Computed values

## SrAg2 (Imma), neutral Ag vacancy, 24-atom cell
DFT (PBEsol) results
density of electronic states g(E) within roughly 0.4 eV on either side of the Fermi level: 0.409 states/eV per atom

## tetragonal TaWCo6 (P4/mmm, no. 123), Fe incorporated on the W sublattice, 1 in every 4 substituted
DFT (r2SCAN) results
density of electronic states g(E) within roughly 0.4 eV on either side of the Fermi level: 0.669 states/eV per atom
spin polarization near the Fermi level: -66.79 %
net magnetic moment of the simulation cell (spin only): 18.53 μB
maximum atom-resolved spin moment: 3.113 μB

## BaMg2Zn2Si3 (P-4m2), neutral Zn vacancy, 32-atom cell
DFT (PBEsol) results
density of electronic states g(E) within roughly 0.4 eV on either side of the Fermi level: 0.239 states/eV per atom

## trigonal ReMoS2Te2 (P3m1, no. 156), Sb incorporated on the Te sublattice (next to 3 Re), 1 in every 8 substituted
rSCAN results
density of electronic states g(E) within roughly 0.4 eV on either side of the Fermi level: 0.298 states/eV per atom

## monoclinic Nb4CN3 (Cm, no. 8), neutral N vacancy (site 3 of 3), supercell of 24 atoms
RPBE results
density of electronic states g(E) within roughly 0.4 eV on either side of the Fermi level: 0.350 states/eV per atom

## trigonal HfTiS2Se2 (P-3m1, no. 164)
r2SCAN+rVV10 results
density of electronic states g(E) within roughly 0.4 eV on either side of the Fermi level: 0.192 states/eV per atom

## orthorhombic MgCd (Amm2, no. 38)
PW91 results
density of electronic states g(E) within roughly 0.4 eV on either side of the Fermi level: 0.275 states/eV per atom

## monoclinic Mo3ReS4Se4 (Pm, no. 6)
PBE+D3(BJ) results
density of electronic states g(E) within roughly 0.4 eV on either side of the Fermi level: 0.240 states/eV per atom

## cubic FePtNi6 (Fm-3m, no. 225), neutral Ni on the Pt site, supercell of 32 atoms
DFT (PBEsol) results
density of electronic states g(E) within roughly 0.4 eV on either side of the Fermi level: 1.170 states/eV per atom
spin polarization near the Fermi level: -59.86 %
net magnetic moment of the simulation cell (spin only): 28.81 μB
maximum atom-resolved spin moment: 2.982 μB

## Be4NiSi (F-43m), Al substituting for Be, 1 in 16
RPBE results
remark: doubtful
density of electronic states g(E) within roughly 0.4 eV on either side of the Fermi level: 0.259 states/eV per atom

## hafnium indium carbide MAX phase
DFT (r2SCAN) results
density of electronic states g(E) within roughly 0.4 eV on either side of the Fermi level: 0.253 states/eV per atom

## cubic Mo6GaSb (Pm-3, no. 200), neutral Sb vacancy, supercell of 32 atoms
PW91 results
density of electronic states g(E) within roughly 0.4 eV on either side of the Fermi level: 0.543 states/eV per atom

## cubic Nb6CdIn (Pm-3, no. 200)
vdW-DF-C09 results
density of electronic states g(E) within roughly 0.4 eV on either side of the Fermi level: 1.344 states/eV per atom
maximum zone-centre phonon frequency ω_max of the modelled cell: 213.2 1/cm

## tetragonal LaIrSi3 (I4mm, no. 107)
vdW-DF-cx results
density of electronic states g(E) within roughly 0.4 eV on either side of the Fermi level: 0.316 states/eV per atom

## Ni5AuZn6 (Pmmm)
DFT (PBE) results
density of electronic states g(E) within roughly 0.4 eV on either side of the Fermi level: 0.352 states/eV per atom

## WMo2ReS8 (Pmm2), neutral W interstitial, 24-atom cell
DFT (LDA) results
remark: doubtful: the cells may differ in a second way, such as a distortion that only some of them made, so their differences needn't come from the stated change
density of electronic states g(E) within roughly 0.4 eV on either side of the Fermi level: 0.240 states/eV per atom

## trigonal Sr3CaMg8 (P3m1, no. 156)
DFT (PBEsol) results
density of electronic states g(E) within roughly 0.4 eV on either side of the Fermi level: 0.725 states/eV per atom
ΔE_mix vs. P63/mmc CaMg2 and P63/mmc SrMg2: 2.407 meV per atom

## InGaTe2 (Pm), Cd substituting for In (site 1 of 3), 8.33% Cd
DFT (PBEsol) results
density of electronic states g(E) within roughly 0.4 eV on either side of the Fermi level: 0.373 states/eV per atom

## tetragonal TiNbRu2 (P4/mmm, no. 123), Ag incorporated on the Ti sublattice, doped with 12.5% silver and biaxially strained by +1% in the (001) plane
DFT (PBEsol) results
remark: doubtful
density of electronic states g(E) within roughly 0.4 eV on either side of the Fermi level: 0.676 states/eV per atom

## CoSi2 (R-3m), Au substituting for Co, under -1% of biaxial strain in the (111) plane, 1 in 8
SCAN results
density of electronic states g(E) within roughly 0.4 eV on either side of the Fermi level: 0.262 states/eV per atom

## monoclinic HfTiN2 (C2, no. 5), neutral Ti vacancy (site 1 of 3), supercell of 36 atoms
DFT (PBEsol) results
density of electronic states g(E) within roughly 0.4 eV on either side of the Fermi level: 0.353 states/eV per atom

## orthorhombic In2Ga4P3Sb3 (Pmm2, no. 25), Sn incorporated on the In sublattice, 1 in every 4 substituted
DFT (r2SCAN) results
remark: doubtful
density of electronic states g(E) within roughly 0.4 eV on either side of the Fermi level: 0.154 states/eV per atom

## HfMoSe3Te (P3m1), Ta substituting for Mo, 1 in 4
r2SCAN+rVV10 results
density of electronic states g(E) within roughly 0.4 eV on either side of the Fermi level: 0.459 states/eV per atom

## MnP-type platinum monosilicide, biaxially strained by -2% in the (001) plane
DFT (PBEsol) results
density of electronic states g(E) within roughly 0.4 eV on either side of the Fermi level: 0.251 states/eV per atom